First-principles data

Crystal & Method & Remark & Result \\
\hline
splitting of surface-bound BN into adsorbed boron and nitrogen atoms on Rh(211) & harmonic transition-state theory on rev-vdW-DF2 & this method missed its lab check on barriers & log10 of the forward rate constant in s⁻¹ at 200 °C 0.1; log10 of the forward rate constant in s⁻¹ at 300 °C 2.3; log10 of the forward rate constant in s⁻¹ at 400 °C 3.9; log10 of the reverse reaction rate per site in s⁻¹ at unit coverages and 300 °C 2.6 \\
dissociation of adsorbed SiF$_{3}$CH$_{3}$ into adsorbed SiF$_{2}$CH$_{3}$ and F on Ru(0001) & harmonic transition-state theory on rev-vdW-DF2 & this method missed its lab check on barriers; DFT didn't follow the whole path & log10 of the forward rate constant in s⁻¹ at 200 °C 7.0; log10 of the forward rate constant in s⁻¹ at 300 °C 7.7; log10 of the forward rate constant in s⁻¹ at 400 °C 8.2; log10 of the reverse reaction rate per site in s⁻¹ at unit coverages and 300 °C 10.3; log10 of the reactive sticking probability at 300 °C -5.3 \\